| Crystal | Case | Theory | Remark | Quadrupole coupling C_Q of ⁶⁷Zn [MHz] | Field-gradient asymmetry η |
|---|---|---|---|---|---|
| low-density amorphous InGaZnO4 (4.75 g/cm³) | Zn atom (bonded to 3 O; 2.56 Å from the defect) at an O vacancy (charge +2; the missing O was bonded to 2 In and 1 Zn; nearest metals In at 2.5 Å, Zn at 2.6 Å, In at 2.7 Å, Ga at 3.3 Å and Ga at 3.6 Å) | DFT (r2SCAN) | such values missed their lab check; a learned potential made the glass; the structure isn't a minimum in HSE06; includes a lasting rearrangement of the glass | -52.2 | 0.80 |